Calculated properties

Calculations on a free-standing (110) film of 16 cation layers cut from monoclinic (P21/c) Hf0.5Zr0.5O2 (Hf and Zr in alternate planes, bare) with r2SCAN+rVV10 (remark: not checked against measurements; the k-mesh can miss a band edge) yield an ionisation energy on the higher-vacuum-level side of 5.97 eV, an ionisation energy on the lower-vacuum-level side of 5.80 eV, an electron affinity χ on the side with the higher vacuum level of 1.97 eV, an electron affinity (E_vac − E_C), lower-E_vac surface of 1.80 eV and a theoretical electronic band gap (counting any surface states) of 4.00 eV.
Calculations on a free-standing (001) slab of polar orthorhombic (Pca21) ZrO2 with 2 cation layers (polarization along c, per 27 Å² cell: 2 H2O on each side, 1 H⁺ removed from the positive side and added to the negative side) with HSE06 on r2SCAN+rVV10 geometries (remark: this method missed its lab check; sensitive to the arrangement of H; the k-mesh can miss a band edge) yield a depth of the bulk valence band maximum below the vacuum level of the positive polar face of 6.98 eV and a bulk-referenced IP on the negative side of the polarization of 6.59 eV.
Calculations on a free-standing (111) slab of polar orthorhombic (Pca21) HfO2 with 4 cation layers (spontaneous polarization along c, positive termination takes up 1 OH⁻ and negative termination 1 H⁺, both per 45 Å²) with r2SCAN+rVV10 (remark: the same calculation in HSE06 missed its lab check; sensitive to the arrangement of H; the k-mesh can miss a band edge) yield a depth of the bulk valence band maximum below the vacuum level of the positive polar face of 7.02 eV and a bulk-referenced IP on the negative side of the polarization of 6.59 eV.